DFT results

Within r²SCAN, BaZnF4 (Cmc21) is found to have a hydrostatic piezoelectric coefficient of 7.6 pC/N, a least principal strain coefficient in a field along the polar axis of -6.5 pC/N and a largest piezoelectric shear coefficient of 23.4 pC/N.